1. Sc2O3 (R-3c), (0001) surface, 7.2 Å film: DFT-PBE mean NN distance 2.036 Å, film thickness measured between the outermost atomic centers 4.627 Å, shortest nearest-neighbor distance 1.962 Å